Computed values

Fm-3m SrF2(111) on P-3m1 La2O3(0001) by r²SCAN+rVV10 with HSE06 band edges -> valence offset (film less substrate) -3.06 eV, conduction offset (film less substrate) 0.741 eV
perovskite KTaO$_3$(110)/cubic Y$_2$Ti$_2$O$_7$(110) interface by r²SCAN+rVV10 with HSE06 band edges -> valence offset (film less substrate) -0.110 eV, conduction offset (film less substrate) -1.18 eV
cubic Xe(100)/cubic PbS(100) interface by r²SCAN+rVV10 with HSE06 band edges -> valence offset (film less substrate) -3.68 eV, conduction offset (film less substrate) 2.84 eV
hexagonal PbI$_2$(0001) [4H polytype]/orthorhombic InS(010) interface by r²SCAN+rVV10 with HSE06 band edges -> valence offset (film less substrate) 0.185 eV, conduction offset (film less substrate) 0.496 eV
tetragonal InGaSb$_2$(100) [zincblende (110)]/orthorhombic YF$_3$(010) interface by r²SCAN+rVV10 with HSE06 band edges -> valence offset (film less substrate) 6.48 eV, conduction offset (film less substrate) -3.72 eV
tetragonal BaCu$_2$O$_2$(001)/cubic GaP(110) interface by r²SCAN+rVV10 with HSE06 band edges -> valence offset (film less substrate) 0.0960 eV, conduction offset (film less substrate) 0.468 eV
B1 LiF(100)/rhombohedral CdCl$_2$(0001) interface by r²SCAN+rVV10 with HSE06 band edges -> valence offset (film less substrate) -0.745 eV, conduction offset (film less substrate) 6.24 eV
trigonal SiO$_2$(01-11)/orthorhombic Si$_2$CN$_4$(100) interface by r²SCAN+rVV10 with HSE06 band edges -> valence offset (film less substrate) -1.99 eV, conduction offset (film less substrate) 0.105 eV
Pnma YAlO3(001) on Ia-3 Y2O3(110) by r²SCAN+rVV10 with HSE06 band edges -> valence offset (film less substrate) -0.130 eV, conduction offset (film less substrate) 1.55 eV
B1 MgO(100)/rock-salt NiO(100) interface by r²SCAN+rVV10 with HSE06 band edges -> valence offset (film less substrate) -1.21 eV, conduction offset (film less substrate) 0.856 eV
cubic BaF$_2$(111)/scheelite-type CaWO$_4$(112) interface, fit 2 by r²SCAN+rVV10 with HSE06 band edges -> valence offset (film less substrate) -1.46 eV, conduction offset (film less substrate) 1.80 eV
orthorhombic MoO$_3$(100)/tetragonal BaAl$_2$Te$_4$(100) interface by r²SCAN+rVV10 with HSE06 band edges -> valence offset (film less substrate) -3.25 eV, conduction offset (film less substrate) -2.06 eV
cubic ZnTe(110)/orthorhombic RuSb$_2$(010) interface by r²SCAN+rVV10 with HSE06 band edges -> valence offset (film less substrate) -0.000258 eV, conduction offset (film less substrate) 1.51 eV
Fm-3m RbF(100) on Immm RbO(001) by r²SCAN+rVV10 with HSE06 band edges -> valence offset (film less substrate) -5.84 eV, conduction offset (film less substrate) -1.60 eV
monoclinic As$_2$Te$_3$(001)/orthorhombic Cu$_3$AsS$_4$(010) interface by r²SCAN+rVV10 with HSE06 band edges -> valence offset (film less substrate) 0.514 eV, conduction offset (film less substrate) 0.209 eV
cubic K$_2$Se(110)/cubic Cu$_3$NbS$_4$(110) interface by r²SCAN+rVV10 with HSE06 band edges -> valence offset (film less substrate) 0.0726 eV, conduction offset (film less substrate) 0.455 eV